Calculated properties

Crystal  Space group  System  Theory  Remark  Result
gaseous VCl3I⁻  -  triplet, anion of: trichloroiodovanadium  ωB97X-D3(BJ)  -  Hirshfeld partial charge on vanadium 0.19 e; Hirshfeld partial charge on each chlorine atom -0.29 e; Hirshfeld partial charge on iodine -0.31 e; integrated spin density on the V atom (Hirshfeld partitioning) 1.83; Hirshfeld atomic spin population of each Cl 0.04; integrated spin density on the I atom (Hirshfeld partitioning) 0.03
BCl₃ on the clean bixbyite Y₂O₃(111) surface  -  coverage 0.52 per nm², reacted: split into BCl2 (on O) and Cl (on Y), 1 B-Cl bond opened  RPBE-D3//r2SCAN+rVV10  not checked against measurements; other products may be lower  adsorption energy of the reacted state relative to the gas-phase molecule (negative if exothermic) -3.69 eV
subsurface interstitial H under the Ir(111) surface  -  the most weakly bound atom of an adsorbed layer of 15.5 H atoms/nm² (9 per cell), with the others left on the surface, most stable site 2.15 to 4.3 Å deep  rev-vdW-DF2  -  greatest distance moved by a host atom under the combined influence of the cell's H atoms 0.12 angstrom; total host strain energy E_strain from all H atoms in the cell 0.37 eV
gas-phase ligand exchange Al(CH3CH(CH3)O)(CH3)2 + SiH2Cl2 → Al(CH3)2Cl + SiH2ClOCH(CH3)2  -  -  ωB97M-V//ωB97X-D3(BJ)  not checked against measurements  enthalpy of reaction at 298 K -44.7 kJ mol⁻¹; Gibbs free energy of reaction at 100 °C and 1 bar -43.6 kJ mol⁻¹; Gibbs free energy of reaction at 200 °C and 1 bar -43.4 kJ mol⁻¹; Gibbs free energy of reaction at 300 °C and 1 bar -43.3 kJ mol⁻¹; Gibbs free energy of reaction at 400 °C and 1 bar -43.1 kJ mol⁻¹
gas-phase dissociation SiMe(NH2)3 → Si(NH2)3 + CH3  -  -  CCSD(T)//ωB97X-D3(BJ)  not checked against measurements  bond strength (BDE, 0 K) 4.03 eV
NH₂(ads) on CoSi(100) with Co/Si termination  -  -  RPBE//rev-vdW-DF2  the same calculation in rev-vdW-DF2 missed its lab check  formation energy ΔEf with respect to gaseous NH₃ and H₂ -0.54 eV
N on O's site in amorphous In-Ga-Zn oxide (In:Ga:Zn = 3:1:1)  -  mean over sites  DD-PBE0  a learned potential made the glass; not checked against measurements, and a related check on crystals missed; a single hole may be bound too weakly  (1+/0) level's depth below the conduction band minimum 0.79 eV; (0/1-) level's depth below the conduction band minimum 0.80 eV; (1+/0) level relative to the valence band maximum 2.22 eV; (0/1-) level relative to the valence band maximum 2.21 eV
anatase (TiO₂)  -  Ge substitutional on Ti (Ge(Ti)), lowest-energy configuration for each charge state  DD-r2SCAN  not checked against measurements  (1+/0) level relative to the valence band maximum 0.81 eV; pressure coefficient of the (+1/0) transition level relative to the valence band maximum -12 meV/GPa; pressure dependence of the (+1/0) level depth below EC, d(EC − ET)/dP 11 meV/GPa
(0001) face of beta-Si₃N₄ carrying 6.0 NH₂ and 6.0 NH groups per square nanometer  -  etch step (*N)2(*NH)Si(OH) + HF(g) + H2O(g) → (*N)2SiF(OH)···*NH2 + H2O(g) (HF adding across the Si-N back bond (to *NH), with H2O as the proton's relay), in-plane cell area of 1.50 nm²  HSE06-D3(BJ)//r2SCAN+rVV10 with a CCSD(T) cluster correction  not checked against measurements  E_coads (both molecules before reaction, negative when bound) -1.11 eV; energy of reaction for infinitely separated reactants and products 0.78 eV; energy change on forming the adsorbed products from the separated reactants 0.13 eV
gas-phase dissociative ionization e⁻ + As(OMe)2 → As(OMe)⁺ + OCH3 + 2 e⁻  -  -  B2GP-PLYP-D3(BJ)//ωB97X-D3(BJ)  not checked against measurements  Eth (thermochemical, 0 K) 10.97 eV
Nb2GaC MAX phase  P63/mmc  r2SCAN structure  PBEsol + Boltzmann transport with a constant mean free path  the same calculation in r2SCAN missed its lab check; a component's sign depends on the scattering that is assumed; so anisotropic that a polycrystal's value can lie far from the mean  ordinary Hall effect (OHE) coefficient in a weak a-axis magnetic field at 295 K (negative for electrons) -1.52 ×10⁻¹⁰ m³/C; low-field ordinary RH (295 K, H ∥ c) 1.01 ×10⁻¹⁰ m³/C; ordinary Hall coefficient R0 in the weak-field limit at 295 K, averaged over directions (negative for electron-like carriers) -0.677 ×10⁻¹⁰ m³/C
amorphous Ga₂O₃ (a-Ga₂O₃)  -  O atom (bonded to 3 Ga; 3.70 Å from the defect) at interstitial H (charge +1; as a hydroxyl; nearest metals Ga at 2.4 Å, Ga at 2.5 Å, Ga at 2.8 Å, Ga at 3.3 Å and Ga at 3.3 Å)  r²SCAN  not checked against measurements; a learned potential made the glass; includes a lasting rearrangement of the glass; without the cell's charged background, about 0.2 eV higher per unit of positive charge; with the core hole its sign may differ  initial-state ΔBE(O 1s) vs. the O mean in the defect-free film 0.03 eV; initial-state contribution to the O 1s binding energy shift, referenced to the same atom with no defect present 0.03 eV
EtSH adsorbed on bare monoclinic HfO2(001)  -  coverage 0.95 per nm², intact  RPBE-D3//r2SCAN+rVV10  not checked against measurements; the surface is metastable, as it has a lower form; at best metastable, as a reacted form is lower in r2SCAN+rVV10  E_slab+ads − E_slab − E_ads,free -1.00 eV
bare Cu(111)  -  reaction HfI4 → HfI3* + I* at a full inhibitor layer of acetic acid (bound by AcOH → C2H3O2* + ½ H2; 6.7 per nm²), less one molecule per cell,, 1.48 nm² cell  optB88-vdW//r2SCAN+rVV10  not checked against measurements; from a constrained structure, not a true saddle; the inhibitors move aside, over an unknown barrier; the top may be a constrained point on the way into the layer  TS energy relative to separated reactants 0.00 eV; change in transition-state energy on inhibition, inhibited minus uninhibited, most favourable site on each surface 1.96 eV
an isolated pair of neutral W and Hg atoms  -  lowest electronic state found, spin-unrestricted  scalar-relativistic r2SCAN  spin-contaminated, so the true ground state's may differ  excess of α over β electrons at an interatomic distance of 0.7 Å 2; excess of α over β electrons at an interatomic distance of 1.8 Å 4
gaseous SnCl3(PMe3)  -  name: trichloro(trimethylphosphine)tin  ωB97M-V//ωB97X-D3(BJ)  not checked against measurements  electron affinity E(optimized neutral) − E(optimized anion) 3.31 eV
F_O in amorphous In-Ga-Zn-O (In:Ga:Zn = 3:1:2)  -  average of 3 sites where the defect anion has 2 In and 1 Zn neighbors, Fermi level at the CBM, relative to ½F₂ and ½O₂  HSE06  a learned potential made the glass; not checked against measurements; some sites trap no further electrons  energy of formation for charge state +1 -1.00 eV
InP  F4̄3m, no. 216  glide on (111) with slip vector 1/2[11̄0], shuffle-set slip, εzz = −3% (z along the slip-plane normal), with the work term for the corresponding constant stress  LDA on r2SCAN geometries  not checked against measurements  γus (normal relaxation only) 909 mJ/m²
isolated neutral Sr–Lu atom pair  -  zero of energy at infinitely separated atoms, lowest electronic state obtained  scalar-relativistic MP2  not checked against measurements  interatomic potential energy U(r) at r = 1.8 Å 10.62 eV; interatomic potential energy U(r) at r = 2 Å 5.768 eV
Al₃Zr₄  P6/mmm, no. 191  -  PBEsol + Boltzmann transport  the same calculation in r2SCAN missed its lab check  ρa(373 K), phonon-limited 42.8 μΩ cm; ρc(373 K), phonon-limited 21.1 μΩ cm; directionally averaged electron-phonon resistivity at 373 K 31.9 μΩ cm
Mo(110) (clean surface)  -  acetone adsorbed, supercell area of 1.12 nm²  r2SCAN+rVV10  the adsorbed molecule has a nearly broken bond  change in the surface-normal dipole moment per cell on adsorption, positive if its positive end is on the vacuum side 0.34 e Å; Δφ on adsorption -0.58 eV; ZPE correction to E_ads 0.00 eV; harmonic ΔS of adsorption at 250 °C and 1 bar -199 J/(mol K)
amorphous InGaZnO4 of low density (5.53 g/cm³)  -  O atom (neighbours Ga at 1.84 Å (which has 4 O), Zn at 2.04 Å (5 O), In at 2.15 Å (5 O), In at 2.50 Å (5 O); 2.38 Å from the defect) at an O vacancy holding one H (charge +1; as H on metal; the missing O was bonded to 3 Ga and 1 Zn; nearest metals Ga at 2.1 Å, Zn at 2.2 Å, Ga at 2.4 Å, Ga at 2.5 Å and Ga at 3.1 Å)  r²SCAN  such values missed their lab check; a learned potential made the glass; the structure isn't a minimum in HSE06  ¹⁷O QCC (C_Q) 3.63 MHz; ηQ 0.67
gas-phase reaction Pd(dmap)2 → Pd(dmap) + dmap  -  dmap: 1-dimethylamino-2-propoxo  a collision-limit estimate on r2SCAN-D4//PBE0-D3(BJ)  not checked against measurements  log₁₀ of the upper-bound high-pressure-limit rate coefficient in s⁻¹ at 200 °C -20.5; log₁₀ of the upper-bound high-pressure-limit rate coefficient in s⁻¹ at 300 °C -13.0; log₁₀ of the upper-bound high-pressure-limit rate coefficient in s⁻¹ at 400 °C -7.7
the gas-phase reaction Hf(CH3)2Cp2 + Si(OH)(OSiH3)3 → Hf(OSi(OSiH3)3)(CH3)Cp2 + CH4  -  second reactant: a molecular model of a lone silanol; surface modeled: silica  r2SCAN-D4//ωB97X-D3(BJ)  not checked against measurements  enthalpy of reaction at 298 K -209.9 kJ mol⁻¹